Simulation summary

compound & method & nearest surface Cu distance from adsorbate O [Å] & largest C-C bond length inside the adsorbate [Å] & longest C-N bond length in the adsorbate [Å] & d(C–O) in the adsorbate [Å] \\
\hline
CH$_3$C(CH$_3$)NC(CH$_3$)(O)O adsorbed on the Cu(111) surface & rev-vdW-DF2 & 1.96 & 1.53 & 1.48 & 1.42 \\